Calculated properties

B3LYP gives ScAlIn$_2$O$_6$ (space group R3) (under biaxial strain of -1.2% in the (10-10) plane) a computed smallest direct gap of 4.612 eV.
GGA-PBE predicts that Mg$_2$Cd$_2$Se$_3$Te (space group Pmm2) has a bulk modulus of 42 GPa.
PET-OMat-S (machine-learned potential) gives Ba$_2$TiSnO$_6$ (space group P4/mmm) (under biaxial strain of +0.5% in the (001) plane) a volume of 14.0 Å³ per atom.
r²SCAN+D3(BJ) gives Mg$_3$Au (space group P6$_3$/mmc) (under biaxial strain of +1.6% in the (0001) plane) a density of states within about 0.2 eV of the Fermi level of 0.301 states/eV per atom.
GW (G₀W₀@PBE) predicts that Sr$_2$ZnN$_2$ (space group I4/mmm) has a computed smallest direct gap of 1.680 eV.
CHGNet 0.3.0 (machine-learned potential) predicts that L12 NiPt3 (space group Pm-3m) (remark: not the ground state) has a volume of 14.7 Å³ per atom.
MEAM (force field) predicts that FeCoNi (space group P3m1) (under biaxial strain of +1.5% in the (0001) plane) has an energy relative to the unstrained cell of 5.244 meV/atom and a mean in-plane stress, positive in tension of 4.792 GPa.
SevenNet-l3i5 (machine-learned potential) gives KTaO$_3$ (space group Pm-3m) (under biaxial strain of +2% in the (001) plane) an energy relative to the unstrained cell of 14.05 meV/atom and a mean in-plane stress, positive in tension of 8.239 GPa.